Calculated properties

According to r2SCAN, tetragonal YRu2Ge2 (I4/mmm) has an unscreened plasma energy of the conduction electrons of 4.32 eV, a lowest bare plasma energy over all polarisations of 3.77 eV, a lowest plasmon energy ħω_pl of 17.81 eV, a solar energy absorption of an opaque layer of 50 %, a visible transmittance T_vis at a film thickness of 10 nm of 30 % and a width of the energy range where the principal components of Re ε differ in sign of 0.00 eV.

According to r2SCAN, tetragonal NpMn2Ge2 (I4/mmm) has an unscreened plasma energy of the conduction electrons of 1.69 eV, a lowest plasmon energy ħω_pl of 15.78 eV, a solar energy absorption of an opaque layer of 50 %, a visible transmittance T_vis at a film thickness of 10 nm of 26 % and an average interband ε₂ between 800 and 2500 nm of 29.

According to r2SCAN, monoclinic Ba2Ni2Ga (C2/c) has an unscreened plasma energy of the conduction electrons of 2.48 eV, a lowest bare plasma energy over all polarisations of 1.68 eV, a lowest plasmon energy ħω_pl of 9.70 eV, a plasmonic quality factor −ε_1/ε_2 at 633 nm of 0.14, a solar energy absorption of an opaque layer of 44 % and a visible transmittance T_vis at a film thickness of 10 nm of 31 %.

According to r2SCAN, Zr2NiP2 (P63/mmc) has an unscreened plasma energy of the conduction electrons of 2.43 eV, a lowest bare plasma energy over all polarisations of 2.31 eV, a lowest plasmon energy ħω_pl of 19.42 eV, a solar energy absorption of an opaque layer of 46 %, a visible transmittance T_vis at a film thickness of 10 nm of 20 % and a width of the energy range where the principal components of Re ε differ in sign of 0.00 eV.

At the r2SCAN level, cubic Zr4Ru7As6 (Im-3m) shows an unscreened plasma energy of the conduction electrons of 2.02 eV, a lowest plasmon energy ħω_pl of 21.40 eV, a solar energy absorption of an opaque layer of 48 %, a visible transmittance T_vis at a film thickness of 10 nm of 18 % and an average interband ε₂ between 800 and 2500 nm of 22.

According to r2SCAN, rhombohedral Pd3Zn2Al2 (R-3m) has an unscreened plasma energy of the conduction electrons of 6.43 eV, a lowest bare plasma energy over all polarisations of 5.64 eV, a lowest plasmon energy ħω_pl of 16.68 eV, a plasmonic quality factor −ε_1/ε_2 at 633 nm of 1.4, a solar energy absorption of an opaque layer of 28 % and a visible transmittance T_vis at a film thickness of 10 nm of 38 %.

At the r2SCAN level, hexagonal Th5Sn4 (P63/mcm) shows an unscreened plasma energy of the conduction electrons of 2.71 eV, a lowest bare plasma energy over all polarisations of 1.96 eV, a lowest plasmon energy ħω_pl of 14.38 eV, a solar energy absorption of an opaque layer of 42 %, a visible transmittance T_vis at a film thickness of 10 nm of 20 % and a width of the energy range where the principal components of Re ε differ in sign of 0.00 eV.

According to r2SCAN, tetragonal Mo2CuAl5 (P4/mmm) has an unscreened plasma energy of the conduction electrons of 1.99 eV, a lowest bare plasma energy over all polarisations of 1.71 eV, a lowest plasmon energy ħω_pl of 18.35 eV, a solar energy absorption of an opaque layer of 52 %, a visible transmittance T_vis at a film thickness of 10 nm of 19 % and a width of the energy range where the principal components of Re ε differ in sign of 0.00 eV.

According to r2SCAN, orthorhombic ordered In1.5Ga1.5Sn4 (Immm) has an unscreened plasma energy of the conduction electrons of 5.99 eV, a lowest bare plasma energy over all polarisations of 5.90 eV, a lowest plasmon energy ħω_pl of 12.89 eV, a plasmonic quality factor −ε_1/ε_2 at 633 nm of 1.3, a solar energy absorption of an opaque layer of 16 % and a visible transmittance T_vis at a film thickness of 10 nm of 12 %.

According to r2SCAN, tetragonal Y2Ir4ZnSi3 (P-4m2) has an unscreened plasma energy of the conduction electrons of 3.90 eV, a lowest bare plasma energy over all polarisations of 3.15 eV, a lowest plasmon energy ħω_pl of 19.16 eV, a solar energy absorption of an opaque layer of 45 %, a visible transmittance T_vis at a film thickness of 10 nm of 22 % and a width of the energy range where the principal components of Re ε differ in sign of 0.00 eV.

At the r2SCAN level, VW (Cmmm) shows an unscreened plasma energy of the conduction electrons of 7.18 eV, a lowest bare plasma energy over all polarisations of 7.05 eV, a lowest plasmon energy ħω_pl of 10.79 eV, a plasmonic quality factor −ε_1/ε_2 at 633 nm of 0.05, a solar energy absorption of an opaque layer of 36 % and a visible transmittance T_vis at a film thickness of 10 nm of 18 %.

According to r2SCAN, cubic NbPdCu4 (F-43m) has an unscreened plasma energy of the conduction electrons of 3.78 eV, a lowest plasmon energy ħω_pl of 9.18 eV, a solar energy absorption of an opaque layer of 40 %, a visible transmittance T_vis at a film thickness of 10 nm of 20 % and an average interband ε₂ between 800 and 2500 nm of 47.

According to r2SCAN, tetragonal Mg5Au3 (I4/mcm) has an unscreened plasma energy of the conduction electrons of 5.22 eV, a lowest bare plasma energy over all polarisations of 5.02 eV, a lowest plasmon energy ħω_pl of 9.56 eV, a plasmonic quality factor −ε_1/ε_2 at 633 nm of 1.9, a solar energy absorption of an opaque layer of 16 % and a visible transmittance T_vis at a film thickness of 10 nm of 26 %.

At the r2SCAN level, orthorhombic La2Pd3Al5 (Ibam) shows an unscreened plasma energy of the conduction electrons of 2.56 eV, a lowest bare plasma energy over all polarisations of 2.07 eV, a lowest plasmon energy ħω_pl of 13.23 eV, a plasmonic quality factor −ε_1/ε_2 at 633 nm of 0.16, a solar energy absorption of an opaque layer of 42 % and a visible transmittance T_vis at a film thickness of 10 nm of 31 %.

At the r2SCAN level, cubic ScZrF6 (Fm-3m) shows an unscreened plasma energy of the conduction electrons of 2.06 eV, a lowest plasmon energy ħω_pl of 1.55 eV, an interband transition threshold of 8.10 eV, a width of the transparent region above the plasmon frequency of 6.55 eV, a solar energy absorption of an opaque layer of 73 % and a visible transmittance T_vis at a film thickness of 10 nm of 100 %.

At the r2SCAN level, tetragonal MgPt2In (P4/mmm) shows an unscreened plasma energy of the conduction electrons of 7.20 eV, a lowest bare plasma energy over all polarisations of 6.05 eV, a plasmonic quality factor −ε_1/ε_2 at 633 nm of 0.19, a solar energy absorption of an opaque layer of 35 %, a visible transmittance T_vis at a film thickness of 10 nm of 31 % and an average interband ε₂ between 800 and 2500 nm of 15.

At the r2SCAN level, Sr5Ag3 (I4/mcm) shows an unscreened plasma energy of the conduction electrons of 2.41 eV, a lowest bare plasma energy over all polarisations of 2.27 eV, a lowest plasmon energy ħω_pl of 4.46 eV, a width of the transparent region above the plasmon frequency of 0.00 eV, a plasmonic quality factor −ε_1/ε_2 at 633 nm of 1.2 and a solar energy absorption of an opaque layer of 31 %.

According to r2SCAN, tetragonal La4YAu5 (P4/mmm) has an unscreened plasma energy of the conduction electrons of 4.88 eV, a lowest bare plasma energy over all polarisations of 3.86 eV, a lowest plasmon energy ħω_pl of 11.83 eV, a plasmonic quality factor −ε_1/ε_2 at 633 nm of 0.28, a solar energy absorption of an opaque layer of 37 % and a visible transmittance T_vis at a film thickness of 10 nm of 34 %.

At the r2SCAN+rVV10 level, monoclinic Ga2SnBi (P21/m) shows an unscreened plasma energy of the conduction electrons of 7.79 eV, a lowest bare plasma energy over all polarisations of 7.25 eV, a lowest plasmon energy ħω_pl of 13.68 eV, a plasmonic quality factor −ε_1/ε_2 at 633 nm of 2.2, a solar energy absorption of an opaque layer of 14 % and a visible transmittance T_vis at a film thickness of 10 nm of 18 %.

At the r2SCAN level, monoclinic RhPt3Bi4 (P2/m) shows an unscreened plasma energy of the conduction electrons of 6.18 eV, a lowest bare plasma energy over all polarisations of 5.67 eV, a lowest plasmon energy ħω_pl of 13.57 eV, a plasmonic quality factor −ε_1/ε_2 at 633 nm of 0.76, a solar energy absorption of an opaque layer of 30 % and a visible transmittance T_vis at a film thickness of 10 nm of 24 %.

At the r2SCAN level, Cu2TiSn (P63/mmc) shows an unscreened plasma energy of the conduction electrons of 2.04 eV, a lowest plasmon energy ħω_pl of 14.46 eV, a solar energy absorption of an opaque layer of 47 %, a visible transmittance T_vis at a film thickness of 10 nm of 19 %, a width of the energy range where the principal components of Re ε differ in sign of 0.00 eV and an average interband ε₂ between 800 and 2500 nm of 26.

According to r2SCAN, orthorhombic Zn2Ga3Al2 (Immm) has an unscreened plasma energy of the conduction electrons of 8.46 eV, a lowest bare plasma energy over all polarisations of 7.13 eV, a lowest plasmon energy ħω_pl of 14.09 eV, a plasmonic quality factor −ε_1/ε_2 at 633 nm of 1.1, a solar energy absorption of an opaque layer of 16 % and a visible transmittance T_vis at a film thickness of 10 nm of 9 %.

According to r2SCAN, tetragonal MgHfPt (P4/nmm) has an unscreened plasma energy of the conduction electrons of 4.45 eV, a lowest bare plasma energy over all polarisations of 3.33 eV, a lowest plasmon energy ħω_pl of 13.68 eV, a plasmonic quality factor −ε_1/ε_2 at 633 nm of 0.26, a solar energy absorption of an opaque layer of 38 % and a visible transmittance T_vis at a film thickness of 10 nm of 24 %.

According to r2SCAN, L1₂-ordered Pd3Ag has an unscreened plasma energy of the conduction electrons of 6.47 eV, a lowest plasmon energy ħω_pl of 7.36 eV, a plasmonic quality factor −ε_1/ε_2 at 633 nm of 0.61, a solar energy absorption of an opaque layer of 30 %, a visible transmittance T_vis at a film thickness of 10 nm of 26 % and an average interband ε₂ between 800 and 2500 nm of 30.